Formula  Symmetry  System  observed  Theory  Remark  Result
HZn2BO4  P2_1  -  -  MACE-MPA-0 (machine-learned potential)  -  bulk modulus 28 GPa
Ca2ZnGa7 intermetallic  P-4m2  neutral interstitial C atom, 30-atom cell, from the pure elements  -  PET-OMAD-S (machine-learned potential)  -  formation energy 2.62 eV
CdSe  Fm-3m  -  -  r²SCAN  -  lattice constant a 5.686 Å
BaSO4  Pnma  -  formation enthalpy = -2.531 eV/atom (barite, 298 K)  r²SCAN  -  formation energy -2.46 eV per atom
BaSnNb2O8 (barium tin niobium oxide)  C2/m  (100) slab, 13.5 Å film  -  PBEsol  -  calculated band gap 1.64 eV
Co3NiCu2 intermetallic  P-6m2  -  -  EAM (force field)  -  shear modulus (Hill average) 64.34 GPa; Young's modulus (Hill average) 168.5 GPa; elastic constant C11 246.9 GPa; elastic constant C12 124.7 GPa; elastic constant C13 76.72 GPa; elastic constant C33 277.7 GPa
TaIrSi  Pnma  -  -  HSE06  -  density of states within about 0.4 eV of the Fermi level 0.174 states/eV per atom
OsCd2C6N6  P-31m  neutral N-site vacancy, 30-atom cell  -  r²SCAN  -  mean outward shift of the defect site's first shell of neighbours -0.386 Å; largest shift of a host atom 0.509 Å
CuAuO2 (copper gold oxide)  P6_3/mmc  (10-10) slab, 5.2 Å film  -  optPBE-vdW  -  net magnetic moment 0.00 μB per atom
La3Mo2WN6  C2/m  -  -  rev-vdW-DF2  doubtful: it includes the strain energy of another functional's geometry  energy of mixing from LaMoN2 and LaWN2 in the P4/mmm structure -4.883 meV/atom
Sr2SnSb2 (strontium tin antimonide)  P4/mbm  (100) slab, 16.4 Å film  -  HSE06  doubtful: it includes the strain energy of another functional's geometry  surface energy 0.32 J/m²
Ge2STe  Cc  neutral O interstitial, 32-atom cell, from the pure elements  -  HSE06  doubtful: it includes the strain energy of another functional's geometry  formation energy -0.64 eV
NiZnAs (nickel zinc arsenide)  F-43m  neutral Ni-on-As antisite defect, 24-atom cell  -  PBEsol  -  density of states within about 0.4 eV of the Fermi level 0.526 states/eV per atom
VTiSi4 (vanadium titanium silicide)  F222  -  -  PBEsol  -  lattice constant a 4.660 Å; lattice constant b 8.055 Å; lattice constant c 8.418 Å; density 4.438 g/cm³; mean distance to the nearest neighbour 2.489 Å; shortest distance between two atoms 2.480 Å
BaZnPb intermetallic  P6_3/mmc  Cu atom occupying a Zn lattice site, 1 in 8  -  HSE06  -  calculated gap between filled and empty levels 0.000 eV
6R-TaS2  R3m  F substituting for S (site 4 of 4), 1 in 16  -  r2SCAN+D3(BJ)+SOC  -  density of states within about 0.4 eV of the Fermi level 0.501 states/eV per atom
CsLiSeO4  F-43m  -  -  SCAN+rVV10  -  calculated band gap 4.79 eV
MgCd2Sn2Se5 (magnesium cadmium tin selenide)  R3m  (11-20) slab, 6.1 Å film  -  PBEsol  -  density of states within about 0.2 eV of the Fermi level 0.193 states/eV per atom
RbCrSe2  R-3m  (11-20) surface, 5.7 Å film  -  HISS  -  net magnetic moment 0.75 μB per atom
Ni4Au3In2  C2/m  -  -  AM05  -  calculated band gap 0.00 eV
Sc3Au2Ga4 intermetallic  C2/m  Zn atom occupying a Ga lattice site (next to 1 Au and 2 Ga), 1 in 16  -  SevenNet-l3i5 (machine-learned potential)  -  substitution energy 0.13 eV
Y2Ge3 (yttrium germanide)  Immm  (001) slab, 8.3 Å film  -  BEEF-vdW  -  work function 2.64 eV
Ca2PtNi3 intermetallic  R-3m  neutral interstitial N atom, 24-atom cell  -  PBEsol  -  density of states within about 0.4 eV of the Fermi level 0.655 states/eV per atom
KAgRuCl6 (potassium silver ruthenium chloride)  P312  neutral K interstitial, 27-atom cell, from the pure elements  -  r²SCAN  -  formation energy -3.59 eV